Computed values

formula	case	functional	remark	binding energy of the Ru 3d5/2 photoemission line (zero at the Fermi level, calibrated using one measured line) [eV]	Ru 3d5/2 binding energy shift relative to the substrate peak [eV]	Ru 3d5/2 initial-state shift vs. the substrate line [eV]	final-state term of ΔE$_{B}$(Ru 3d5/2) relative to the substrate peak [eV]
Ru(0001) fully covered with fcc-site H	surface Ru atom (bonded to 3 H and 9 Ru, and to Si of the adsorbate; 0.3 Å above the adsorbate-free surface's top heavy atom) beside reacted SiI4 (split into I3Si (on Ru) and I (on Ru)), coverage 0.99 per nm²	r2SCAN ΔSCF on r2SCAN+rVV10 geometries	its lab check passed, but had no case like this; other products may be lower	279.90	-0.10	-0.21	0.11